DFT results

| compound | symmetry | system | theory | remark | result |
|---|---|---|---|---|---|
| HfTaN2 | P-3m1 | (10-10) surface, 10.3 Å film | DFT-r2SCAN | - | mean NN distance 2.119 Å; separation of the film's two opposite outermost atomic planes 8.238 Å; min. internuclear distance 2.095 Å |
| orthorhombic SrMgAg intermetallic | No. 62 | (001) slab, 8.8 Å thick film | DFT-r2SCAN | - | mean NN distance 2.963 Å; separation of the film's two opposite outermost atomic planes 7.878 Å; min. internuclear distance 2.809 Å |
| tetragonal Ta5Mo3 intermetallic | No. 123 | (110) slab, 9.1 Å thick film | DFT-r2SCAN | - | mean NN distance 2.696 Å; separation of the film's two opposite outermost atomic planes 6.771 Å; min. internuclear distance 2.656 Å |
| orthorhombic SiAs2 | - | isolated sheet, layer count 1 | HSE06+D3 | - | mean NN distance 2.375 Å; geometric thickness (center to center of the outermost atoms) 5.942 Å; unit-cell edge length a 3.629 Å; unit-cell edge length b 10.40 Å |
| hexagonal cesium rubidium lanthanum oxide (CsRbLa2O4) | No. 187 | (11-20) slab, 3.7 Å thick film | DFT-HSE06 | - | mean NN distance 2.347 Å; separation of the film's two opposite outermost atomic planes 2.721 Å; min. internuclear distance 2.200 Å |
| rhombohedral magnesium cobalt oxide (MgCoO3) | No. 148 | (0001) slab, 13.5 Å thick film | DFT-r2SCAN | - | mean NN distance 1.876 Å; separation of the film's two opposite outermost atomic planes 11.24 Å; min. internuclear distance 1.792 Å |
| rhombohedral barium gold nitride (Ba2AuN) | No. 166 | (11-20) slab, 14.0 Å thick film | DFT-HSE06 | - | mean NN distance 2.800 Å; separation of the film's two opposite outermost atomic planes 13.05 Å; min. internuclear distance 2.485 Å |
| CsO4Br | I41/amd | (001) surface, 14.8 Å film | DFT-HSE06 | - | mean NN distance 1.879 Å; separation of the film's two opposite outermost atomic planes 12.99 Å; min. internuclear distance 1.608 Å |
| rhombohedral SrAl intermetallic | No. 166 | (11-20) slab, 6.7 Å thick film | DFT-r2SCAN | - | mean NN distance 2.956 Å; separation of the film's two opposite outermost atomic planes 4.562 Å; min. internuclear distance 2.539 Å |
| triclinic cesium lithium cadmium oxide (CsLiCdO2) | No. 2 | (010) slab, 16.9 Å thick film | DFT-HSE06 | - | mean NN distance 2.238 Å; separation of the film's two opposite outermost atomic planes 15.50 Å; min. internuclear distance 1.912 Å |
| (010) monoclinic Ga5AlN3Sb3 surface | No. 8 | 16.7 Å thick film | DFT-HSE06 | - | mean NN distance 2.107 Å; separation of the film's two opposite outermost atomic planes 16.37 Å; min. internuclear distance 1.853 Å |
| monoclinic W4MoS7Se3 | No. 8 | isolated sheet, 2-layer stack | r²SCAN+D3(BJ) | - | mean NN distance 2.425 Å; geometric thickness (center to center of the outermost atoms) 9.831 Å; avg. interlayer spacing 6.368 Å |
| tetragonal zirconium titanium silicide (Zr2TiSi2) | No. 127 | (100) slab, 6.8 Å thick film | DFT-r2SCAN | - | mean NN distance 2.583 Å; separation of the film's two opposite outermost atomic planes 5.612 Å; min. internuclear distance 2.405 Å |
| tetragonal AuIn8 intermetallic | No. 139 | (100) slab, 4.9 Å thick film | DFT-r2SCAN | - | mean NN distance 3.059 Å; separation of the film's two opposite outermost atomic planes 3.276 Å; min. internuclear distance 2.987 Å |
| Na3HoCl6 | P21/c | (001) surface, 10.1 Å film | DFT-PBEsol | - | mean NN distance 2.641 Å; separation of the film's two opposite outermost atomic planes 9.907 Å; min. internuclear distance 2.536 Å |
| tetragonal Ti4IrRh intermetallic | No. 123 | (101) slab, 5.8 Å thick film | DFT-r2SCAN | - | mean NN distance 2.517 Å; separation of the film's two opposite outermost atomic planes 4.879 Å; min. internuclear distance 2.468 Å |
| tetragonal IrSn4 intermetallic | No. 125 | (100) slab, 9.5 Å thick film | DFT-PBEsol | - | mean NN distance 2.642 Å; separation of the film's two opposite outermost atomic planes 8.831 Å; min. internuclear distance 2.589 Å |
| monoclinic WMoS3Se | No. 6 | isolated sheet, 2-layer stack | rev-vdW-DF2 | - | mean NN distance 2.430 Å; geometric thickness (center to center of the outermost atoms) 9.568 Å; avg. interlayer spacing 6.270 Å |
| tetragonal MgHfNi2Bi2 intermetallic | No. 122 | (110) slab, 8.7 Å thick film | DFT-PBEsol | - | mean NN distance 2.576 Å; separation of the film's two opposite outermost atomic planes 6.973 Å; min. internuclear distance 2.446 Å |
| MgZr2Pt intermetallic | - | (110)-oriented film, thickness ≈ 12 Å, Ca substituted for the outermost Mg | DFT-PBEsol | - | mean NN distance 2.821 Å; geometric thickness (center to center of the outermost atoms) 10.91 Å; nearest-neighbour distance from a substitution site to the rest of the slab 3.028 Å |
| monoclinic PdNiAu2Sn6 intermetallic | No. 14 | (010) slab, 12.8 Å thick film | DFT-r2SCAN | - | mean NN distance 2.598 Å; separation of the film's two opposite outermost atomic planes 12.15 Å; min. internuclear distance 2.439 Å |
| tetragonal yttrium germanide (YGe) | No. 141 | (001) slab, 5.3 Å thick film | DFT-r2SCAN | - | mean NN distance 2.931 Å; separation of the film's two opposite outermost atomic planes 2.790 Å; min. internuclear distance 2.931 Å |
| hexagonal Zr2In intermetallic | No. 194 | (10-10) slab, 8.7 Å thick film | DFT-r2SCAN | - | mean NN distance 2.897 Å; separation of the film's two opposite outermost atomic planes 7.358 Å; min. internuclear distance 2.886 Å |
| Cd3S2Te | Imm2 | (010) surface, 6.4 Å film | DFT-HSE06 | - | mean NN distance 2.540 Å; separation of the film's two opposite outermost atomic planes 4.567 Å; min. internuclear distance 2.476 Å |
| (11-20) rhombohedral La2AsTe surface | No. 166 | 11.0 Å thick film | DFT-r2SCAN | - | mean NN distance 3.044 Å; separation of the film's two opposite outermost atomic planes 9.131 Å; min. internuclear distance 2.926 Å |
| Hf2Ta2S4Te3Se | - | isolated sheet | DFT-r2SCAN | - | mean NN distance 2.581 Å; geometric thickness (center to center of the outermost atoms) 3.801 Å; unit-cell edge length a 7.247 Å; unit-cell edge length b 12.62 Å; average nearest-neighbor distance around Se (CN = 3) 2.619 Å; average nearest-neighbor distance around Te (CN = 3) 2.837 Å |
| orthorhombic Pt2Cu intermetallic | No. 62 | (100) slab, 7.6 Å thick film | DFT-r2SCAN | - | mean NN distance 2.602 Å; separation of the film's two opposite outermost atomic planes 5.660 Å; min. internuclear distance 2.530 Å |
| monoclinic Lu5Ir2 intermetallic | No. 15 | (110) slab, 11.6 Å thick film | DFT-r2SCAN | - | mean NN distance 2.721 Å; separation of the film's two opposite outermost atomic planes 10.73 Å; min. internuclear distance 2.653 Å |
| tetragonal strontium platinum palladium phosphide (Sr2Pt2Pd2P3) | No. 119 | (100) slab, 6.3 Å thick film | DFT-r2SCAN | - | mean NN distance 2.514 Å; separation of the film's two opposite outermost atomic planes 4.628 Å; min. internuclear distance 2.253 Å |
| monoclinic cobalt manganese sulfide (CoMnS3) | No. 11 | (010) slab, 9.8 Å thick film | DFT-PBEsol | doubtful | mean NN distance 2.156 Å; separation of the film's two opposite outermost atomic planes 8.983 Å; min. internuclear distance 2.078 Å |
| orthorhombic Pt4Sn intermetallic | No. 74 | (001) slab, 22.0 Å thick film | DFT-r2SCAN | - | mean NN distance 2.726 Å; separation of the film's two opposite outermost atomic planes 20.63 Å; min. internuclear distance 2.672 Å |
| hexagonal Co3Ni intermetallic | No. 194 | (0001) slab, 7.9 Å thick film | DFT-PBEsol | - | mean NN distance 2.389 Å; separation of the film's two opposite outermost atomic planes 5.937 Å; min. internuclear distance 2.377 Å |